We ran r2SCAN on Al₄CuGa (space group I4₁/amd) and found that its bare conduction-electron plasma energy Ep is 5.84 eV, its minimum unscreened plasma energy over polarizations is 5.58 eV, its lowest-energy plasmon is 15.23 eV, its opaque-surface solar absorptance α_sol is 38 %, its luminous transmittance T_lum for a 10 nm thin film is 8 % and its hyperbolic spectral bandwidth Δ(ħω) is 0.00 eV.
When Nb₃O₂₄P₆Sb (space group Pc) is calculated with r2SCAN, the valence-band hole effective mass at an angle of 6° to c is 5.8 mₑ, the hole eff. mass (b direction) is 7.0 mₑ and the hole mass 6° off the bc-plane normal is 9.0 mₑ.
We ran r2SCAN on CuFr₂H₃ (space group C2/c) and found that its mean net atomic charge of Fr from Bader analysis is 0.76 e, its mean net atomic charge of Cu from Bader analysis is 0.13 e and its mean net atomic charge of H from Bader analysis is -0.55 e.
We ran r2SCAN+U shifted to the HSE06 gap on Ce₃CmZr₄O₁₄ (space group R3̄m) and found that its static refractive index n(0) is 2.03, its high-frequency dielectric constant is 4.12, its RI at 589 nm is 2.07, its birefringence Δn at long wavelengths is 0.007, its Δn at 589 nm is 0.008 and its Abbe number Vd is 37.
We ran r2SCAN+rVV10 on As₃GeLa₈Te₄ (space group R3̄m) and found that its small-sphere absorption in water over the 400–700 nm range is 9.8 μm²/μm³ and its small-sphere absorption in water over the 700–1350 nm range is 12 μm²/μm³.
When C₁₂H₈O₄ (space group C2/c) is calculated with r2SCAN+SOC, the spin-orbit-induced spin splitting in the valence band is 0.00 meV, the k-linear spin-splitting coefficient of the valence band is 0.00 eV Å, the conduction band spin-splitting energy is 0.00 meV and the spin-splitting coefficient α for conduction electrons is 0.00 eV Å.
We ran r2SCAN+SOC on C₄H₁₂BrP (space group P6₃mc) and found that its spin-orbit-induced spin splitting in the valence band is 20 meV and its conduction band spin-splitting energy is 0.00 meV.
When La₂P₇Ru₁₂ (space group P6̄) is calculated with r2SCAN (remark: metallic, and in good metals electrons carry most of the heat), the Pugh ratio (K/G) is 2.13, the longitudinal sound velocity is 6.30 km s⁻¹, the transverse elastic wave velocity vt is 3.38 km s⁻¹, the mean sound velocity vm is 3.78 km s⁻¹, the θD is 460 K and the minimum lattice thermal conductivity is 1.2 W/mK.